DFT results

[LAK on r2SCAN geometries] amorphous In-Ga-Zn oxide (In:Ga:Zn = 1:1:4), O atom (bonded to 1 In, 1 Ga and 1 Zn; 3.23 Å from the defect) at an O vacancy holding one H (charge +1; as H on metal; the missing O was bonded to 2 In and 2 Zn; nearest metals In at 1.9 Å, Zn at 2.0 Å, Zn at 2.2 Å, In at 3.0 Å and Ga at 3.0 Å) (remark: such values missed their lab check; a learned potential made the glass): oxygen-17 quadrupolar coupling C_Q = 3.33 MHz
[r2SCAN meta-GGA] amorphous oxide of Ga and Zn in the atomic ratio 1:2, O atom (bonded to 1 Ga and 3 Zn; 2.51 Å from the defect) at interstitial H (charge +1; as a hydroxyl; nearest metals Zn at 2.5 Å, Zn at 2.5 Å, Zn at 2.5 Å, Zn at 2.8 Å and Zn at 2.8 Å) (remark: such values missed their lab check; a learned potential made the glass): oxygen-17 quadrupolar coupling C_Q = -2.81 MHz, electric field gradient asymmetry parameter = 0.59
[r2SCAN meta-GGA] amorphous oxide of Ga and Zn in the atomic ratio 5:1, O atom (bonded to 3 Ga; 3.42 Å from the defect) at an O vacancy (charge +2; the missing O was bonded to 3 Ga; nearest metals Ga at 1.6 Å, Ga at 2.2 Å, Ga at 2.6 Å, Ga at 3.3 Å and Ga at 3.4 Å) (remark: such values missed their lab check; a learned potential made the glass; includes a lasting rearrangement of the glass; the sign means little, as η is near 1): oxygen-17 quadrupolar coupling C_Q = 4.57 MHz, electric field gradient asymmetry parameter = 0.93
[HSE06 on r2SCAN geometries] amorphous oxide of In and Ga in the atomic ratio 2:1, O atom (bonded to 3 In and 1 Ga at 1.90 to 2.36 Å), defect-free quenched configuration #3 (remark: such values missed their lab check; a learned potential made the glass): oxygen-17 quadrupolar coupling C_Q = -1.34 MHz
[r2SCAN meta-GGA] amorphous In-Ga oxide (In:Ga = 1:5), O atom (bonded to 1 In and 2 Ga; 3.84 Å from the defect) at interstitial H (charge -1; as H on metal; nearest metals Ga at 1.6 Å, Ga at 2.9 Å, In at 3.4 Å, In at 3.4 Å and Ga at 3.5 Å) (remark: such values missed their lab check; a learned potential made the glass; usually not the lowest form at this charge): oxygen-17 quadrupolar coupling C_Q = 6.05 MHz, electric field gradient asymmetry parameter = 0.48
[LAK on r2SCAN geometries] amorphous InGaZnO_x (In/Ga/Zn molar ratio 2/1/1), O atom (bonded to 1 In and 2 Ga; 1.94 Å from the defect) at interstitial H (charge -1; as a hydroxyl; nearest metals Zn at 2.6 Å, Ga at 2.7 Å, In at 2.7 Å, In at 2.7 Å and Zn at 3.1 Å) (remark: such values missed their lab check; a learned potential made the glass; it may ionize in a larger cell; metals trap two of the electrons, and in HSE06 such forms are almost never as stable as charge +1): oxygen-17 quadrupolar coupling C_Q = 4.94 MHz
[HSE06 on r2SCAN geometries] amorphous oxide of Ga and Zn in the atomic ratio 2:1, O atom (neighbours Ga at 1.83 Å (which has 4 O), Zn at 1.89 Å (3 O), Zn at 2.06 Å (4 O); 3.32 Å from the defect) at an O vacancy (charge 0; the missing O was bonded to 2 Ga and 1 Zn; nearest metals Ga at 1.2 Å, Ga at 1.5 Å, Zn at 2.7 Å, Ga at 3.5 Å and Zn at 3.6 Å) (remark: such values missed their lab check; a learned potential made the glass; includes a lasting rearrangement of the glass): oxygen-17 quadrupolar coupling C_Q = 5.49 MHz, electric field gradient asymmetry parameter = 0.63
[HSE06 on r2SCAN geometries] amorphous InGaZnO_x (In/Ga/Zn molar ratio 5/1/6), O atom (bonded to 2 In and 1 Zn; 3.76 Å from the defect) at an O vacancy (charge 0; the missing O was bonded to 3 In and 1 Zn; nearest metals Zn at 1.6 Å, In at 2.1 Å, In at 2.3 Å, In at 2.8 Å and In at 2.9 Å) (remark: such values missed their lab check; a learned potential made the glass): oxygen-17 quadrupolar coupling C_Q = 5.66 MHz
[LAK on r2SCAN geometries] amorphous oxide of In and Zn in the atomic ratio 1:2, O atom (bonded to 2 In and 2 Zn; 2.64 Å from the defect) at interstitial H (charge -1; as H on metal; nearest metals In at 1.8 Å, Zn at 1.9 Å, Zn at 2.1 Å, In at 2.9 Å and In at 2.9 Å) (remark: such values missed their lab check; a learned potential made the glass; usually not the lowest form at this charge): oxygen-17 quadrupolar coupling C_Q = -2.74 MHz
[r2SCAN meta-GGA] amorphous oxide of In and Ga in the atomic ratio 3:1, O atom (bonded to 4 In at 2.07 to 2.36 Å), defect-free quenched configuration #5 (remark: such values missed their lab check; a learned potential made the glass): oxygen-17 quadrupolar coupling C_Q = 2.27 MHz, electric field gradient asymmetry parameter = 0.82
[HSE06 on r2SCAN geometries] In₂O₃ in the amorphous phase, O atom (bonded to 4 In at 2.16 to 2.23 Å) (the higher in coupling of 2 such), defect-free quenched configuration #7 (remark: such values missed their lab check; a learned potential made the glass; the sign means little, as η is near 1): oxygen-17 quadrupolar coupling C_Q = 1.83 MHz
[HSE06 on r2SCAN geometries] amorphous InGaZnO_x (In/Ga/Zn molar ratio 2/3/1), O atom (bonded to 2 In and 1 Ga; 3.35 Å from the defect) at an O vacancy (charge +2; the missing O was bonded to 1 In and 2 Ga; nearest metals Ga at 1.9 Å, Ga at 2.3 Å, In at 2.5 Å, In at 3.0 Å and Ga at 3.2 Å) (remark: such values missed their lab check; a learned potential made the glass): oxygen-17 quadrupolar coupling C_Q = 4.32 MHz
[r2SCAN meta-GGA] amorphous oxide of In and Zn in the atomic ratio 1:3, O atom (neighbours Zn at 1.87 Å (which has 3 O), Zn at 2.02 Å (4 O), Zn at 2.08 Å (4 O), In at 2.26 Å (5 O); 1.49 Å from the defect) at an O vacancy (charge +2; the missing O was bonded to 1 In and 3 Zn; nearest metals Zn at 2.1 Å, Zn at 2.1 Å, In at 2.5 Å, Zn at 2.8 Å and In at 3.3 Å) (remark: such values missed their lab check; a learned potential made the glass; the sign means little, as η is near 1): oxygen-17 quadrupolar coupling C_Q = -1.38 MHz, electric field gradient asymmetry parameter = 0.75
[HSE06 on r2SCAN geometries] amorphous In-Ga-Zn oxide (In:Ga:Zn = 3:2:1), O atom (bonded to 1 In and 2 Ga at 1.83 to 2.11 Å), defect-free, quenched sample 5 (remark: such values missed their lab check; a learned potential made the glass): oxygen-17 quadrupolar coupling C_Q = 5.08 MHz
[HSE06 on r2SCAN geometries] amorphous oxide of Ga and Zn in the atomic ratio 1:5, O atom (bonded to 1 Ga and 2 Zn; 2.94 Å from the defect) at an O vacancy holding two H (charge 0; as two H on metals; the missing O was bonded to 1 Ga and 3 Zn; nearest metals Ga at 1.6 Å, Zn at 2.1 Å, Zn at 2.2 Å, Zn at 3.0 Å and Zn at 3.5 Å) (remark: such values missed their lab check; a learned potential made the glass; includes a lasting rearrangement of the glass): oxygen-17 quadrupolar coupling C_Q = 4.13 MHz
[HSE06 on r2SCAN geometries] amorphous InGaZnO_x (In/Ga/Zn molar ratio 4/1/1), O atom (bonded to 1 In, 1 Ga and 1 Zn at 1.83 to 2.09 Å), defect-free quenched configuration #7 (remark: such values missed their lab check; a learned potential made the glass): oxygen-17 quadrupolar coupling C_Q = 4.80 MHz
[HSE06 on r2SCAN geometries] amorphous In-Ga-Zn oxide (In:Ga:Zn = 5:1:3), O atom (bonded to 2 In, 1 Ga and 1 Zn; 3.59 Å from the defect) at an O vacancy with one H 2.5 Å away (charge -1; as H on metal; the missing O was bonded to 2 In, 1 Ga and 1 Zn; the metals nearest to the vacant site are In at 1.8 Å, In at 1.9 Å, In at 2.7 Å, In at 3.3 Å and Ga at 3.6 Å) (remark: such values missed their lab check; a learned potential made the glass; it may ionize in a larger cell; metals trap two of the electrons, and in HSE06 such forms are almost never as stable as charge +1): oxygen-17 quadrupolar coupling C_Q = 2.58 MHz
[LAK on r2SCAN geometries] amorphous In-Zn oxide (In:Zn = 5:1), O atom (bonded to 4 In; 2.48 Å from the defect) at an O vacancy (charge +2; the missing O was bonded to 3 In; nearest metals In at 1.9 Å, In at 2.0 Å, In at 2.2 Å, In at 3.7 Å and In at 3.9 Å) (remark: such values missed their lab check; a learned potential made the glass): oxygen-17 quadrupolar coupling C_Q = 2.34 MHz
[r2SCAN meta-GGA] amorphous oxide of In and Zn in the atomic ratio 1:5, O atom (bonded to 4 Zn at 1.96 to 2.08 Å) (the higher in coupling of 2 such), defect-free quenched configuration #5 (remark: such values missed their lab check; a learned potential made the glass): oxygen-17 quadrupolar coupling C_Q = -2.17 MHz, electric field gradient asymmetry parameter = 0.82
[r2SCAN meta-GGA] amorphous In-Zn oxide (In:Zn = 2:1), O atom (bonded to 3 In and 1 Zn; to 4 In and 1 Zn without the defect; 2.65 Å from the defect) at interstitial H (charge -1; as a hydroxyl; nearest metals Zn at 2.3 Å, In at 2.5 Å, In at 2.7 Å, In at 2.8 Å and In at 2.9 Å) (remark: such values missed their lab check; a learned potential made the glass; it may ionize in a larger cell; metals trap two of the electrons, and in HSE06 such forms are almost never as stable as charge +1): oxygen-17 quadrupolar coupling C_Q = -2.10 MHz, electric field gradient asymmetry parameter = 0.63
[r2SCAN meta-GGA] amorphous InGaZnO₄ generated with a cooling rate of 3 K/ps, O atom (bonded to 1 In, 1 Ga and 2 Zn at 1.88 to 2.20 Å), defect-free quenched configuration #6 (remark: such values missed their lab check; a learned potential made the glass): oxygen-17 quadrupolar coupling C_Q = 1.56 MHz, electric field gradient asymmetry parameter = 0.85
[r2SCAN meta-GGA] amorphous InGaZnO_x (In/Ga/Zn molar ratio 1/3/2), O atom (bonded to 2 Ga and 1 Zn; 3.08 Å from the defect) at an O vacancy with one H 3.8 Å away (charge -1; as H on metal; the missing O was bonded to 3 Ga; the metals nearest to the vacant site are Ga at 1.4 Å, In at 2.1 Å, Zn at 2.4 Å, Ga at 3.3 Å and Ga at 3.4 Å) (remark: such values missed their lab check; a learned potential made the glass; metals trap two of the electrons, and in HSE06 such forms are almost never as stable as charge +1): oxygen-17 quadrupolar coupling C_Q = 6.17 MHz, electric field gradient asymmetry parameter = 0.22
[r2SCAN meta-GGA] amorphous InGaZnO_x (In/Ga/Zn molar ratio 1/4/1), O atom (bonded to 1 In and 2 Ga; 3.16 Å from the defect) at an O vacancy (charge +2; the missing O was bonded to 1 Ga and 2 Zn; nearest metals Ga at 2.2 Å, Zn at 2.4 Å, Zn at 2.6 Å, Ga at 3.2 Å and Ga at 3.5 Å) (remark: such values missed their lab check; a learned potential made the glass; includes a lasting rearrangement of the glass): oxygen-17 quadrupolar coupling C_Q = 4.30 MHz, electric field gradient asymmetry parameter = 0.69
[HSE06 on r2SCAN geometries] amorphous Ga2O3, O atom (bonded to 3 Ga; 3.60 Å from the defect) at interstitial H (charge +1; as a hydroxyl; nearest metals Ga at 2.4 Å, Ga at 2.5 Å, Ga at 2.5 Å, Ga at 2.6 Å and Ga at 3.0 Å) (remark: such values missed their lab check; a learned potential made the glass): oxygen-17 quadrupolar coupling C_Q = 6.31 MHz
[HSE06 on r2SCAN geometries] amorphous InGaZnO_x (In/Ga/Zn molar ratio 1/3/6), O atom (bonded to 2 Ga and 1 Zn; to 2 Ga and 2 Zn without the defect; 3.75 Å from the defect) at an O vacancy (charge +2; the missing O was bonded to 1 Ga and 3 Zn; nearest metals Zn at 2.2 Å, Ga at 2.3 Å, Zn at 2.5 Å, Zn at 2.6 Å and Ga at 3.1 Å) (remark: such values missed their lab check; a learned potential made the glass; includes a lasting rearrangement of the glass): oxygen-17 quadrupolar coupling C_Q = 4.14 MHz
[r2SCAN meta-GGA] amorphous Ga-Zn oxide (Ga:Zn = 1:1), O atom (bonded to 1 Ga and 2 Zn at 1.81 to 1.91 Å), defect-free, quenched sample 6 (remark: such values missed their lab check; a learned potential made the glass; the sign means little, as η is near 1): oxygen-17 quadrupolar coupling C_Q = 4.68 MHz, electric field gradient asymmetry parameter = 0.90
[HSE06 on r2SCAN geometries] amorphous InGaZnO_x (In/Ga/Zn molar ratio 2/1/2), O atom (of a hydroxyl; neighbours In at 2.16 Å (which has 5 O), In at 2.22 Å (5 O), Zn at 2.33 Å (5 O); H at 0.981 Å; 0.98 Å from the defect) at two interstitial H from a split H2 (charge 0; as one H on metal and a hydroxyl; the metals nearest to either H are Zn at 1.6 Å, In at 2.7 Å, In at 2.8 Å, Zn at 2.8 Å and In at 3.1 Å) (remark: such values missed their lab check; a learned potential made the glass): oxygen-17 quadrupolar coupling C_Q = -5.47 MHz, electric field gradient asymmetry parameter = 0.57
[HSE06 on r2SCAN geometries] amorphous In-Ga-Zn oxide (In:Ga:Zn = 3:1:1), O atom (bonded to 3 In and 1 Ga at 1.87 to 2.35 Å), defect-free, quenched sample 7 (remark: such values missed their lab check; a learned potential made the glass): oxygen-17 quadrupolar coupling C_Q = 3.40 MHz
[r2SCAN meta-GGA] amorphous oxide of In and Ga in the atomic ratio 1:2, O atom (bonded to 1 In and 3 Ga; 2.80 Å from the defect) at interstitial H (charge -1; as H on metal; nearest metals Ga at 1.7 Å, In at 2.1 Å, Ga at 2.5 Å, Ga at 3.1 Å and Ga at 3.4 Å) (remark: such values missed their lab check; a learned potential made the glass; usually not the lowest form at this charge): oxygen-17 quadrupolar coupling C_Q = 1.36 MHz, electric field gradient asymmetry parameter = 0.69
[r2SCAN meta-GGA] amorphous oxide of In and Zn in the atomic ratio 1:1, O atom (bonded to 3 In and 1 Zn; 2.63 Å from the defect) at an O vacancy holding two H (charge 0; as two H on metals; the missing O was bonded to 2 In and 2 Zn; nearest metals Zn at 2.0 Å, In at 2.1 Å, Zn at 2.5 Å, In at 2.7 Å and In at 3.4 Å) (remark: such values missed their lab check; a learned potential made the glass; the structure isn't a minimum in HSE06): oxygen-17 quadrupolar coupling C_Q = -1.48 MHz, electric field gradient asymmetry parameter = 0.74